DFT results

At the PET-OMat-S (machine-learned potential) level, Al3PAs2 in Imm2 (-1.5% biaxial strain in the (001) plane) shows a strain-induced change in total energy of 3.644 meV atom⁻¹ and an average in-plane stress (tensile positive) of -1.744 GPa. According to HSE06, trigonal In3BN3P in P3m1 ((11-20)-plane biaxial strain: +1%) has a strain-induced change in total energy of 2.292 meV atom⁻¹ and an average in-plane stress (tensile positive) of 2.621 GPa.